{"formula": "orthorhombic Pd6Au5In", "sg": "Immm, #71", "case": "neutral missing Pd atom (V_Pd) (next to 6 Au, 2 In and 4 Pd), 36-atom supercell", "xc": "TASK", "DOS within ~0.4 eV of EF [states/eV per atom]": 0.379}
{"formula": "cubic RhZnSn", "sg": "F-43m, #216", "xc": "HSE12s", "DOS within ~0.4 eV of EF [states/eV per atom]": 0.378}
{"formula": "tetragonal ordered Ta2.5Nb0.5Rh", "sg": "P-4m2, #115", "xc": "BEEF-vdW", "DOS within ~0.4 eV of EF [states/eV per atom]": 0.730}
{"formula": "monoclinic ZrPS", "sg": "C2/m, #12", "case": "Te atom occupying a S lattice site (Te_S), 1 out of 10", "xc": "r2SCAN", "DOS within ~0.4 eV of EF [states/eV per atom]": 0.183}
{"formula": "tetragonal MgYSn2", "sg": "I-42m, #121", "case": "neutral Mg interstitial (Mg_i), 32-atom supercell", "xc": "r2SCAN", "DOS within ~0.4 eV of EF [states/eV per atom]": 0.273}
{"formula": "orthorhombic Nb8Al", "sg": "Fmmm, #69", "case": "Zr atom occupying a Nb lattice site (Zr_Nb) (next to 2 Al and 12 Nb), 3.12% Zr-doped", "xc": "HSE06", "DOS within ~0.4 eV of EF [states/eV per atom]": 0.829}
{"formula": "A15 Nb3Pt", "case": "Mo atom occupying a Pt lattice site (Mo_Pt), 1 out of 8", "xc": "HSE06", "DOS within ~0.4 eV of EF [states/eV per atom]": 0.743}
{"formula": "tetragonal MgHf12Al3", "sg": "P4/mmm, #123", "case": "neutral missing Hf atom (V_Hf) (site 2 of 5), 32-atom supercell", "xc": "r²SCAN+SOC", "DOS within ~0.4 eV of EF [states/eV per atom]": 0.789}